Relaxed structures from a DFT study of RuF5 adsorbed on Ru/Si-terminated CsCl-type RuSi(110) precovered with 3.1 N(CH3)2 per nm²

They can include metastable forms and reference structures, such as a clean host or a free molecule. Learned potentials proposed many of the starting structures, and made any amorphous part.

A slab (C6F5H18N3Ru33Si32), relaxed in rev-vdW-DF2 with the first 32 atoms held:
97
Lattice="10.1525 0 0 -3.3842 9.5719 0 0 0 22.5" pbc="T T F"
Ru 0.846 1.196 6
Si 3.384 1.196 6
Ru 5.922 1.196 6
Si 8.46 1.196 6
Si 0 3.59 6
Ru 2.538 3.59 6
Si 5.076 3.59 6
Ru 7.614 3.59 6
Ru -0.846 5.982 6
Si 1.692 5.982 6
Ru 4.23 5.982 6
Si 6.768 5.982 6
Si -1.692 8.375 6
Ru 0.846 8.375 6
Si 3.384 8.375 6
Ru 5.922 8.375 6
Si 0 0 8.072
Ru 2.538 0 8.072
Si 5.076 0 8.072
Ru 7.614 0 8.072
Ru -0.846 2.393 8.072
Si 1.692 2.393 8.072
Ru 4.23 2.393 8.072
Si 6.768 2.393 8.072
Si -1.692 4.786 8.072
Ru 0.846 4.786 8.072
Si 3.384 4.786 8.072
Ru 5.922 4.786 8.072
Ru -2.538 7.179 8.072
Si 0 7.179 8.072
Ru 2.538 7.179 8.072
Si 5.076 7.179 8.072
Ru 5.926 1.177 10.017
Ru 7.598 3.64 10.041
Ru 4.172 5.963 10.041
Ru 5.989 8.348 10.032
Ru 0.845 1.196 10.072
Si 3.415 1.226 10.142
Si 8.424 1.194 10.132
Ru -0.842 5.967 10.06
Ru 0.852 8.384 10.08
Si -0.031 3.599 10.216
Ru 2.477 3.571 10.166
Si 5.142 3.607 10.21
Si 3.397 8.342 10.161
Si 1.622 5.994 10.276
Si 6.788 6.026 10.255
Si -1.627 8.356 10.252
Ru 2.613 0.184 12.139
Ru 9.146 2.312 12.078
Ru 4.439 2.381 12.118
Si 3.344 4.811 12.083
Ru 4.285 9.477 12.081
Si 6.742 9.462 12.104
Si 5.162 0.042 12.153
Ru 5.809 4.98 12.159
Ru -2.362 7.177 12.227
Ru 2.499 7.223 12.193
Si 8.321 4.63 12.342
Ru 0.777 4.767 12.282
Si 1.386 2.385 12.378
Si 0.201 7.64 12.848
Si 4.888 7.143 12.868
Si 6.728 2.062 13.038
N 2.009 1.503 13.896
H 3.783 2.737 13.956
F 8.078 4.465 14.161
Ru -0.851 6.058 14.328
N 3.692 7.045 14.269
F 0.742 4.786 14.427
F -2.505 7.235 14.418
H 0.25 0.445 14.475
H 3.65 4.938 14.516
C 3.138 2.099 14.615
F 0.327 7.768 14.64
H 3.652 9.137 14.569
N 6.766 2.229 14.785
H 5.351 3.788 14.832
C 1.139 0.9 14.927
H 8.507 1.068 15.009
H 3.767 1.321 15.076
C 3.527 5.851 15.111
C 3.53 8.216 15.15
H 1.694 0.103 15.448
H 2.776 2.799 15.392
C 5.979 3.207 15.521
H 0.819 1.673 15.647
C 7.895 1.771 15.585
H 2.52 5.84 15.553
H 2.524 8.211 15.597
H 8.529 2.623 15.893
H 4.287 5.851 15.912
H 6.638 3.922 16.043
H 4.286 8.183 15.955
F -0.968 5.926 16.236
H 5.336 2.72 16.279
H 7.537 1.262 16.498

A slab (C6F5H18N3Ru33Si32), relaxed in rev-vdW-DF2 with the first 32 atoms held:
97
Lattice="10.1525 0 0 -3.3842 9.5719 0 0 0 22.5" pbc="T T F"
Ru 0.846 1.196 6
Si 3.384 1.196 6
Ru 5.922 1.196 6
Si 8.46 1.196 6
Si 0 3.59 6
Ru 2.538 3.59 6
Si 5.076 3.59 6
Ru 7.614 3.59 6
Ru -0.846 5.982 6
Si 1.692 5.982 6
Ru 4.23 5.982 6
Si 6.768 5.982 6
Si -1.692 8.375 6
Ru 0.846 8.375 6
Si 3.384 8.375 6
Ru 5.922 8.375 6
Si 0 0 8.072
Ru 2.538 0 8.072
Si 5.076 0 8.072
Ru 7.614 0 8.072
Ru -0.846 2.393 8.072
Si 1.692 2.393 8.072
Ru 4.23 2.393 8.072
Si 6.768 2.393 8.072
Si -1.692 4.786 8.072
Ru 0.846 4.786 8.072
Si 3.384 4.786 8.072
Ru 5.922 4.786 8.072
Ru -2.538 7.179 8.072
Si 0 7.179 8.072
Ru 2.538 7.179 8.072
Si 5.076 7.179 8.072
Ru 2.533 3.6 9.995
Ru 0.867 8.362 10.039
Ru 0.813 1.171 10.066
Ru 5.924 1.165 10.143
Ru 7.633 3.535 10.141
Ru -0.871 5.966 10.076
Ru 4.233 5.997 10.104
Ru 5.931 8.356 10.116
Si 3.369 1.221 10.172
Si 8.472 1.168 10.23
Si 0.042 3.532 10.205
Si 5.032 3.63 10.164
Si 1.687 5.981 10.186
Si 6.766 5.996 10.209
Si -1.65 8.371 10.174
Si 3.35 8.361 10.228
Ru 2.631 0.009 12.101
Si 6.559 2.434 12.071
Ru 4.056 2.536 12.111
Si -1.667 4.813 12.059
Ru 0.837 4.76 12.114
Si 5.131 7.186 12.136
Si 0.103 0.047 12.186
Ru 5.894 4.809 12.158
Ru 2.432 7.155 12.207
Ru -2.482 7.269 12.195
Ru 4.264 9.515 12.212
Ru -0.752 2.335 12.254
Si 1.699 9.529 12.487
Si 3.428 4.906 12.616
Si -0.025 7.125 12.602
Si 1.662 2.296 12.908
F 5.288 0.541 14.146
N 3.082 5.912 14.133
N -1.164 7.068 14.086
Ru 7.127 1.784 14.213
F 6.345 3.763 14.21
F 8.861 2.729 14.337
H -1.285 4.952 14.448
H 1.15 5.025 14.37
H -0.935 9.175 14.371
F 4.548 9.53 14.385
H 5.067 6.603 14.518
N 1.905 2.131 14.648
H 3.89 2.911 14.566
C -1.19 8.264 14.945
C 1.901 5.596 14.955
C -1.452 5.91 14.955
C 4.125 6.416 15.049
H 0.106 1.12 15.139
C 3.189 2.425 15.274
H 7.649 5.933 15.28
H 1.427 6.524 15.313
H -2.195 8.397 15.373
H 3.793 7.358 15.513
H 3.688 1.51 15.635
C 0.938 1.646 15.624
H 2.188 4.985 15.828
H 4.328 5.661 15.83
H -0.456 8.162 15.768
H -0.805 5.939 15.85
F 6.66 1.93 16.075
H 3.057 3.097 16.141
H 0.511 2.478 16.213
H 1.436 0.958 16.329

A slab (C6F5H18N3Ru33Si32), relaxed in rev-vdW-DF2 with the first 32 atoms held:
97
Lattice="10.1525 0 0 -3.3842 9.5719 0 0 0 22.5" pbc="T T F"
Ru 0.846 1.196 6
Si 3.384 1.196 6
Ru 5.922 1.196 6
Si 8.46 1.196 6
Si 0 3.59 6
Ru 2.538 3.59 6
Si 5.076 3.59 6
Ru 7.614 3.59 6
Ru -0.846 5.982 6
Si 1.692 5.982 6
Ru 4.23 5.982 6
Si 6.768 5.982 6
Si -1.692 8.375 6
Ru 0.846 8.375 6
Si 3.384 8.375 6
Ru 5.922 8.375 6
Si 0 0 8.072
Ru 2.538 0 8.072
Si 5.076 0 8.072
Ru 7.614 0 8.072
Ru -0.846 2.393 8.072
Si 1.692 2.393 8.072
Ru 4.23 2.393 8.072
Si 6.768 2.393 8.072
Si -1.692 4.786 8.072
Ru 0.846 4.786 8.072
Si 3.384 4.786 8.072
Ru 5.922 4.786 8.072
Ru -2.538 7.179 8.072
Si 0 7.179 8.072
Ru 2.538 7.179 8.072
Si 5.076 7.179 8.072
Ru 2.552 3.558 10.037
Ru 4.198 6.04 10.046
Ru 0.861 8.371 10.026
Ru 0.846 1.181 10.055
Ru 5.961 1.227 10.08
Ru -0.866 5.964 10.055
Ru 5.939 8.359 10.113
Si 3.444 1.175 10.195
Si 8.48 1.187 10.197
Si 0.023 3.616 10.168
Si 5.021 3.619 10.229
Ru 7.646 3.582 10.214
Si 6.764 5.972 10.205
Si -1.645 8.345 10.168
Si 1.693 6.026 10.258
Si 3.321 8.402 10.257
Ru 2.562 0.005 12.097
Si 1.762 2.445 12.068
Si 6.62 2.383 12.097
Ru 0.885 4.806 12.14
Ru 5.707 4.88 12.133
Si 5.014 7.173 12.125
Si -3.329 9.504 12.105
Ru -0.679 2.329 12.163
Ru 4.258 2.365 12.244
Ru -2.472 7.185 12.191
Ru 4.297 9.563 12.221
Si 8.468 4.761 12.274
Ru 2.424 7.283 12.266
Si -0.046 7.201 12.711
Si 1.623 9.568 12.909
Si 3.333 4.878 13.123
F 7.79 4.211 13.9
Ru 7.732 2.064 14.085
H -1.224 9.472 14.14
N 3.65 3.405 14.226
N -1.179 7.305 14.198
F -0.401 2.191 14.331
N 3.065 6.294 14.299
F 7.902 0.119 14.394
H 1.667 2.631 14.513
H 5.058 7.045 14.541
F 4.998 0.009 14.57
H 5.569 4.254 14.644
H 1.17 5.446 14.718
C -1.366 8.621 14.847
C 2.625 2.724 15.04
H -0.911 5.326 14.962
C 4.797 3.641 15.134
C 4.121 6.936 15.107
C 1.92 6.089 15.205
H -2.389 8.714 15.248
H 2.988 1.724 15.321
C -1.295 6.3 15.272
H 5.251 2.691 15.441
H 3.791 7.932 15.427
H 1.461 7.058 15.459
H 7.806 6.178 15.576
H -0.627 8.76 15.655
F 7.39 2.442 15.954
H 2.437 3.296 15.966
H 4.454 4.166 16.043
H 4.337 6.322 15.999
H 2.251 5.604 16.142
H -0.717 6.639 16.148

A slab (C6F5H18N3Ru33Si32), relaxed in rev-vdW-DF2 with the first 32 atoms held:
97
Lattice="10.1525 0 0 -3.3842 9.5719 0 0 0 22.5" pbc="T T F"
Ru 0.846 1.196 6
Si 3.384 1.196 6
Ru 5.922 1.196 6
Si 8.46 1.196 6
Si 0 3.59 6
Ru 2.538 3.59 6
Si 5.076 3.59 6
Ru 7.614 3.59 6
Ru -0.846 5.982 6
Si 1.692 5.982 6
Ru 4.23 5.982 6
Si 6.768 5.982 6
Si -1.692 8.375 6
Ru 0.846 8.375 6
Si 3.384 8.375 6
Ru 5.922 8.375 6
Si 0 0 8.072
Ru 2.538 0 8.072
Si 5.076 0 8.072
Ru 7.614 0 8.072
Ru -0.846 2.393 8.072
Si 1.692 2.393 8.072
Ru 4.23 2.393 8.072
Si 6.768 2.393 8.072
Si -1.692 4.786 8.072
Ru 0.846 4.786 8.072
Si 3.384 4.786 8.072
Ru 5.922 4.786 8.072
Ru -2.538 7.179 8.072
Si 0 7.179 8.072
Ru 2.538 7.179 8.072
Si 5.076 7.179 8.072
Ru 4.226 5.937 10.039
Ru 5.968 8.366 10.047
Ru 0.831 1.227 10.079
Si 3.374 1.208 10.149
Ru 5.91 1.223 10.07
Ru 2.511 3.598 10.118
Ru 7.651 3.598 10.062
Ru -0.837 6.028 10.08
Si 3.427 8.329 10.148
Ru 0.87 8.378 10.077
Si 8.448 1.19 10.183
Si 5.105 3.59 10.168
Si 1.661 5.961 10.179
Si -1.718 8.367 10.2
Si -0.057 3.596 10.254
Si 6.776 5.995 10.266
Ru 2.549 0.028 12.077
Si 5.071 0.004 12.068
Si 1.674 2.426 12.119
Ru 5.941 4.747 12.143
Ru 2.61 7.117 12.083
Ru 4.182 9.508 12.082
Ru 9.245 2.269 12.207
Ru 4.207 2.464 12.163
Ru 0.745 4.799 12.207
Si 3.342 4.8 12.166
Ru -2.537 7.209 12.286
Si 0.106 7.293 12.292
Si 6.712 9.489 12.534
Si 6.678 2.247 12.603
Si 8.292 4.446 12.709
Si 5.067 7.089 12.94
N -0.234 0.901 14.095
N 5.486 2.255 14.065
F 0.454 7.71 14.137
H 5.641 4.377 14.279
Ru -0.711 6.037 14.276
H 7.904 0.299 14.412
H 1.845 1.304 14.365
F 0.879 4.772 14.379
F -2.222 7.396 14.383
H 2.77 7.551 14.382
H 5.397 0.159 14.487
F 8.229 4.362 14.529
N 4.783 6.944 14.675
C 5.402 3.478 14.881
C 8.766 0.679 14.986
C 5.242 1.125 14.981
C 0.916 1.243 14.954
C 3.441 7.185 15.182
H 4.378 3.605 15.271
H 4.204 1.156 15.351
H 0.747 2.215 15.445
H 6.597 6.099 15.39
H 8.479 1.63 15.466
H 2.985 6.265 15.593
H 1.059 0.453 15.713
H 6.121 3.439 15.717
H 5.927 1.19 15.845
C 5.662 6.521 15.757
H 5.636 9.511 15.766
H 3.447 7.954 15.98
F -0.602 6.176 16.182
H 5.144 5.767 16.378
H 5.914 7.368 16.423

A slab (C6F5H18N3Ru33Si32), relaxed in rev-vdW-DF2 with the first 32 atoms held:
97
Lattice="10.1525 0 0 -3.3842 9.5719 0 0 0 22.5" pbc="T T F"
Ru 0.846 1.196 6
Si 3.384 1.196 6
Ru 5.922 1.196 6
Si 8.46 1.196 6
Si 0 3.59 6
Ru 2.538 3.59 6
Si 5.076 3.59 6
Ru 7.614 3.59 6
Ru -0.846 5.982 6
Si 1.692 5.982 6
Ru 4.23 5.982 6
Si 6.768 5.982 6
Si -1.692 8.375 6
Ru 0.846 8.375 6
Si 3.384 8.375 6
Ru 5.922 8.375 6
Si 0 0 8.072
Ru 2.538 0 8.072
Si 5.076 0 8.072
Ru 7.614 0 8.072
Ru -0.846 2.393 8.072
Si 1.692 2.393 8.072
Ru 4.23 2.393 8.072
Si 6.768 2.393 8.072
Si -1.692 4.786 8.072
Ru 0.846 4.786 8.072
Si 3.384 4.786 8.072
Ru 5.922 4.786 8.072
Ru -2.538 7.179 8.072
Si 0 7.179 8.072
Ru 2.538 7.179 8.072
Si 5.076 7.179 8.072
Ru 7.587 3.568 10.015
Ru -0.835 6.016 10.016
Ru 0.875 1.16 10.116
Si -0.037 3.616 10.106
Ru 2.586 3.574 10.118
Si 3.358 1.216 10.232
Ru 5.903 1.196 10.157
Si 8.446 1.201 10.161
Si 5.074 3.591 10.197
Si 1.683 5.997 10.161
Ru 4.208 5.987 10.164
Si 6.815 5.951 10.178
Si -1.693 8.379 10.195
Ru 0.841 8.394 10.157
Si 3.384 8.376 10.245
Ru 5.91 8.396 10.162
Ru 0.788 4.744 12.05
Si 4.917 0.113 12.077
Si 1.714 2.377 12.121
Si 6.918 2.448 12.148
Ru -0.825 2.463 12.051
Ru 6.061 4.726 12.129
Ru -2.436 7.077 12.127
Si 5.141 7.135 12.143
Si -0.002 7.02 12.15
Ru 7.588 0.021 12.26
Si 10.02 0.096 12.316
Ru 4.247 2.501 12.272
Si 3.251 4.88 12.311
Ru 2.511 7.198 12.26
Ru -0.942 9.524 12.267
Si -1.643 4.762 12.957
N 3.665 4.109 13.911
N -2.658 9.536 13.918
H 5.78 4.671 14.068
H -2.482 7.355 14.074
F 5.27 1.648 14.204
F 0.207 8.838 14.206
Ru 2.261 9.172 14.233
H 0.448 2.008 14.425
H 1.644 3.696 14.423
F 2.643 7.2 14.417
F 4.247 9.476 14.417
C 4.84 4.561 14.672
N -1.524 4.681 14.72
C -2.694 8.277 14.678
C 0.62 1.042 14.918
H 7.472 2.906 14.914
C 2.614 3.848 14.913
H -0.217 6.348 14.907
H 4.64 5.537 15.148
H 6.469 8.139 15.147
H 5.092 3.802 15.428
H -1.9 8.293 15.439
H 1.545 1.077 15.515
H 2.888 2.96 15.504
C 8.037 3.623 15.526
C -0.71 5.582 15.522
H -0.245 0.842 15.574
H 2.521 4.726 15.575
H 8.82 3.062 16.07
H 0.077 5.022 16.062
F 1.98 9.374 16.117
H 7.356 4.048 16.289
H -1.327 6.09 16.287

A slab (C6H18N3Ru32Si32), relaxed in rev-vdW-DF2 with the first 32 atoms held:
91
Lattice="10.1525 0 0 -3.3842 9.5719 0 0 0 22.5" pbc="T T F"
Ru 0.846 1.196 6
Si 3.384 1.196 6
Ru 5.922 1.196 6
Si 8.46 1.196 6
Si 0 3.59 6
Ru 2.538 3.59 6
Si 5.076 3.59 6
Ru 7.614 3.59 6
Ru -0.846 5.982 6
Si 1.692 5.982 6
Ru 4.23 5.982 6
Si 6.768 5.982 6
Si -1.692 8.375 6
Ru 0.846 8.375 6
Si 3.384 8.375 6
Ru 5.922 8.375 6
Si 0 0 8.072
Ru 2.538 0 8.072
Si 5.076 0 8.072
Ru 7.614 0 8.072
Ru -0.846 2.393 8.072
Si 1.692 2.393 8.072
Ru 4.23 2.393 8.072
Si 6.768 2.393 8.072
Si -1.692 4.786 8.072
Ru 0.846 4.786 8.072
Si 3.384 4.786 8.072
Ru 5.922 4.786 8.072
Ru -2.538 7.179 8.072
Si 0 7.179 8.072
Ru 2.538 7.179 8.072
Si 5.076 7.179 8.072
Ru 0.829 1.157 10.041
Ru 2.549 3.602 10.004
Ru 5.915 1.227 10.108
Ru 7.622 3.594 10.069
Ru -0.849 6.007 10.104
Ru 4.214 6.016 10.098
Ru 5.952 8.344 10.107
Ru 0.901 8.382 10.079
Si 3.365 1.238 10.197
Si 8.455 1.186 10.159
Si 0.036 3.545 10.176
Si 5.051 3.599 10.187
Si 1.698 5.979 10.221
Si 6.768 5.987 10.202
Si -1.67 8.374 10.184
Si 3.368 8.363 10.213
Ru 2.57 0.023 12.105
Ru 7.612 0.001 12.116
Ru 9.311 2.349 12.116
Ru 0.837 4.713 12.115
Si 8.437 4.731 12.103
Ru 5.904 4.769 12.12
Si 5.09 7.186 12.137
Si 5.076 0.012 12.224
Si 0.026 0.067 12.226
Ru 4.16 2.471 12.162
Ru -2.517 7.26 12.202
Si 6.729 2.381 12.293
Ru 2.448 7.134 12.251
Si -0.05 7.073 12.544
Si 3.401 4.81 12.684
Si 1.65 2.337 12.932
N -1.179 7.093 14.073
N 3.058 5.911 14.164
H -0.838 9.199 14.268
H 1.103 5.113 14.418
H -1.332 5.008 14.506
H 5.072 6.516 14.517
N 1.651 2.276 14.701
H 3.742 2.097 14.849
H -0.441 2.423 14.848
C -1.129 8.321 14.881
C 1.889 5.62 15.006
C -1.465 5.982 14.994
C 4.122 6.401 15.056
H -2.114 8.539 15.328
H 7.646 6.048 15.352
H 1.472 6.558 15.413
C 2.85 2.12 15.498
C 0.441 2.295 15.497
H 3.837 7.377 15.485
H -0.377 8.22 15.689
H 2.171 4.962 15.848
H 4.285 5.678 15.878
H -0.79 6.026 15.87
H 2.828 1.183 16.091
H 0.311 1.35 16.062
H 2.97 2.953 16.219
H 0.458 3.122 16.237
